With r²SCAN molecular dynamics, we obtain for the recoil ejection of OH from the surface of low-cristobalite SiO₂(101) functionalized with 2.4 Me3SiO and 2.4 OH per square nanometre (OH with 1 O-Si bond to the surface given 7.402 eV of translational energy straight out along the normal, its O starting 4.38 Å under the highest atom, single run in a 1.63 nm² cell at 0 K) a kinetic energy of the OH along the normal (at 6.15 fs) of 5.53 eV, a kinetic energy of the OH along the normal (at 13.6 fs) of 3.32 eV, a kinetic energy of the OH along the normal (at 22.52 fs) of 1.92 eV, a kinetic energy of the OH along the normal (at 34.52 fs) of 1.21 eV, a kinetic energy of the OH along the normal (at 49.52 fs) of 0.82 eV and a kinetic energy of the OH along the normal (at 67.52 fs) of 0.59 eV. With HSE, we obtain for Mg on Si's site next to Ti on Si's site in 4H-SiC (P63mc) (4H polytype, charge -1, spin 1/2, on the quasi-cubic site of Si and the quasi-cubic site of Si, about C1 symmetry, nucleus: Mg with 4 C at 2.07 to 2.18 Å, part of the defect, 2.18 Å from the atom with the most spin) a quadrupole coupling eQVzz/h of ²⁵Mg of 15.8 MHz, a field-gradient asymmetry η of 0.17, a net spin on the atom (in its Voronoi cell) of 0.053 electrons, a net s spin on the atom (in its PAW sphere) of -0.002 electrons, a net p spin on the atom (in its PAW sphere) of 0.016 electrons and a net d spin on the atom (in its PAW sphere) of 0.006 electrons. Calculations on a surface Sn atom (bonded to 5 O, and to F of the adsorbate; 1.5 Å below the adsorbate-free surface's top heavy atom) beside reacted MoF6 (split into F5Mo (on O and Sn) and F (on Sn)) on bare r-SnO₂(110) (rutile phase) (0.78 nm⁻² coverage) with r²SCAN ΔSCF on r²SCAN+rVV10 geometries (remark: its lab check passed, but had no case like this; other products may be lower) yield an initial-state part of the Sn 3d5/2 shift (relative to the substrate's own line) of 0.51 eV. With r²SCAN with HSE06 band edges + a polaron self-interaction correction, we obtain for a substitutional bismuth impurity at the zinc site (Bi_Zn) in Zn₄SeS₃ (P4̄3m) (chemically ordered alloy) a zero phonon line (hole capture at charge 0) of 2.08 eV, a relaxation energy (hole capture at charge 0) of 0.57 eV, a mean phonon energy (hole capture at charge 0) of 19 meV, a lower bound on the Huang Rhys factor (hole capture at charge 0) of 30.8, a classical barrier to nonradiative capture (hole capture at charge 0) of 0.99 eV and an emission width at 300 K (hole capture at charge 0) of 0.41 eV. With HISS, we obtain for Be on Ga's site next to Mg on Ga's site in wurtzite GaN (P63mc) (net spin 0 μB at charge 0 and 1 μB at charge -1) (remark: one charge is never the lowest (negative U); the spin is unsure; one vibration describes it poorly; such values missed their lab check) an effective phonon energy (charge 0, along the 0/-1 configuration coordinate) of 58 meV and an effective phonon energy (charge -1, along the 0/-1 configuration coordinate) of 57 meV. Calculations on an ordered monolayer of the carboxylic acid C13H26O2 (R-COOH → RCOO* + H*, R = dodecyl, H* on a surface anion) on bare rutile TiO2(110) (2.61 molecules per nm², 1 per cell) with rev-vdW-DF2 (remark: this kind of calculation missed its lab check; sensitive to the slab's thickness) yield a monolayer thickness (from the uncoated surface's top atom to the molecules', not counting H) of 9.0 Å. With r²SCAN, we obtain for an extra In atom in amorphous La2O3 (charge +3, Fermi level at mid-gap, mean over cells' lowest sites) (remark: not checked against measurements; a learned potential made the glass; the glass settled further in some cells) a solution energy (against bulk In) of 0.05 eV and a solution energy (against a free In atom) of -2.35 eV. With RPBE-D3//r²SCAN+rVV10, we obtain for adsorbed O₃ on Ge(111):H with every surface Ge site bearing one H (molecular adsorbate, areal density 0.80 nm⁻²) (remark: not checked against measurements; at best metastable, as a reacted form is lower in r2SCAN+rVV10) an adsorption energy (negative if bound) of -0.55 eV. Calculations on the reaction Co* + 2 Cl* + HCOOH(g) → CoCl(HCOO)(g) + HCl(g) at the added Co atom (originally bonded to 4 Cl) on CoCl₂(101̄4) slab with one more CoCl₂ unit (1.49 nm² supercell) with HSE06-D3(BJ)//r²SCAN+rVV10 (remark: r2SCAN+rVV10 missed its lab check on which materials etch) yield an overall reaction energy per atom removed of 1.67 eV. With DD-RSH-CAM, we obtain for vanadium (V, which isn't a vacancy) on As's site in As2Se3 (C2/m) (on the 4i site with 6 Se neighbours at a mean 2.68 Å) (remark: a further charge may be stable; this method missed its lab check) a highest stable charge of 0.00 e and a lowest stable charge of -1 e. With r²SCAN+rVV10, we obtain for the initially clean α-Al₂O₃(11̄02) surface with 1.6 O atoms per nm² each replaced by 2 Br (1.22 nm² supercell) (remark: a rebuilt layer, which a real surface needn't reach) a highest occupied level of the slab's upper half (relative to vacuum) of -7.18 eV and a lowest unoccupied level of the slab's upper half (relative to vacuum) of -2.39 eV. With HSE06 on r²SCAN geometries, we obtain for Pd on Si's site at the Frank partial of interstitial type in Si (Fd-3m) (Burgers vector 1/3⟨111⟩, line along ⟨110⟩, fault plane (111), core structure: 5/7 ring, with every atom fourfold, one defect per 15.4 Å of line) (remark: not checked against measurements) a most stable charge state (at the core, Fermi level at mid-gap) of 0.00 e, a most stable charge state (in the bulk, Fermi level at mid-gap) of 0.00 e, a transition level above the bulk valence band (+2/+1, in the bulk) of 0.07 eV, a transition level above the bulk valence band (+1/0, in the bulk) of 0.36 eV and a transition level above the bulk valence band (0/-1, in the bulk) of 0.87 eV.